Computed values

Task: estimate the SOGGA result for a (100) slab of AlZn3Ca [I4mm] (4.2 Å thick layer).
Answer: calculated energy band gap 0.00 eV

Task: estimate the PBEsol result for a (110) slab of cubic double perovskite InKCs2Cl6 (7.7 Å thick layer).
Answer: calculated energy band gap 3.58 eV

Q: What does HSE06 give for HgCd2O3 [R-3m] (remark: doubtful)?
A: The calculated energy band gap is 1.36 eV.

Q: What does HISS+SOC give for barium silicofluoride [Fm-3m]?
A: The calculated energy band gap is 10.13 eV.

Q: What does HISS+SOC give for AgBaSbSe3 [P2_1/m]?
A: The calculated energy band gap is 1.56 eV.

Task: estimate the GAM result for V2SrBa2O8 [R-3m].
Answer: calculated energy band gap 3.54 eV

Q: What does r2SCAN give for NpLi4O5 [I4/m]?
A: The calculated energy band gap is 1.91 eV.

Q: What does HSE06 give for a (100) slab of Al6Ni3PtCo2 [P2/m] (6.1 Å thick layer)?
A: The calculated energy band gap is 0.00 eV.

Q: What does HSE06 give for a (110) slab of ordered Cd0.5Zn0.5S [I-42d] (4.0 Å thick layer)?
A: The calculated energy band gap is 3.46 eV.

Task: estimate the HISS result for the (11-20) surface of Nb4AlSiC2 [P-6m2] (6.3 Å film).
Answer: calculated energy band gap 0.00 eV

Task: estimate the HSEsol result for GaCr2N [R3m].
Answer: calculated energy band gap 0.00 eV

Q: What does r2SCAN give for W5Al2 [R-3m]?
A: The calculated energy band gap is 0.00 eV.

Q: What does HSE06 give for a film, in (001) orientation, of Ni2Mn (~11 Å slab cut parallel to {100} of the cubic parent structure, with Co occupying the outermost Mn sites)?
A: The calculated energy band gap is 0.00 eV.

Q: What does HISS give for La2Y4Sn3O2 [I4/mmm]?
A: The calculated energy band gap is 0.00 eV.

Q: What does TM give for MnPrGe [P4/nmm]?
A: The calculated energy band gap is 0.00 eV.

Task: estimate the optB88-vdW result for a (10-10) slab of Nb2ZrCN2 [P-3m1] (8.2 Å thick layer).
Answer: calculated energy band gap 0.00 eV

Task: estimate the PBEsol result for RhNdSi3 [I4mm].
Answer: calculated energy band gap 0.00 eV

Task: estimate the HSE06 result for a (10-11) slab of Nb2Ta2C3 [R-3m] (10.7 Å thick layer).
Answer: calculated energy band gap 0.00 eV

Q: What does HSE06 give for a (11-20) slab of Al6Cu2AgNi [P3m1] (6.2 Å thick layer)?
A: The calculated energy band gap is 0.00 eV.

Task: estimate the HISS result for the (001) surface of LaCoBC [P4/nmm] (7.7 Å film).
Answer: calculated energy band gap 0.00 eV

Task: estimate the PBEsol result for a (001) slab of HgCs2F4 [I4/mmm] (14.2 Å thick layer).
Answer: calculated energy band gap 2.12 eV

Q: What does r2SCAN give for a (0001) slab of Mo2VTi2 [R-3m] (4.5 Å thick layer)?
A: The calculated energy band gap is 0.00 eV.

Q: What does HSE06 give for a film, in (110) orientation, of Al2Ru3W (~8 Å slab cut parallel to {110} of the cubic parent structure, with Ga occupying the outermost Al sites)?
A: The calculated energy band gap is 0.00 eV.

Q: What does HSE06 give for the (11-20) surface of O3-NaCoO2 [R-3m] (4.3 Å film)?
A: The calculated energy band gap is 2.75 eV.

Q: What does HSE06 give for a (010) slab of Bi2PdCs2 [Cmcm] (7.6 Å thick layer)?
A: The calculated energy band gap is 0.97 eV.

Task: estimate the HSE06 result for a (110) slab of ordered PdIn0.5Ga0.5 [P4/mmm] (6.5 Å thick layer).
Answer: calculated energy band gap 0.00 eV

Task: estimate the LDA result for Mg2CdS2Se [Cmc21].
Answer: calculated energy band gap 2.12 eV

Task: estimate the r2SCAN result for the (100) surface of In4SbSe3 [I4/mmm] (11.8 Å film).
Answer: calculated energy band gap 0.00 eV

Task: estimate the HSE06 result for the (010) surface of Ta3MoAs3P [Cm] (8.4 Å film).
Answer: calculated energy band gap 0.00 eV

Task: estimate the HSE06 result for a (001) slab of CuPd3Fe [Cmcm] (3.9 Å thick layer).
Answer: calculated energy band gap 0.00 eV

Q: What does HSE06 give for a (11-20) slab of zinc(II) selenide [R3m] (4.0 Å thick layer)?
A: The calculated energy band gap is 3.72 eV.
When bulk ZnSe (F-43m) is measured, the band gap is 2.67 eV (300 K, direct).

Q: What does HSE06 give for a film, in (11-20) orientation, of NiLaSi2 (about 8 Å thick, orientation given in the ordered crystal's axes, with yttrium in place of the outermost lanthanum)?
A: The calculated energy band gap is 0.00 eV.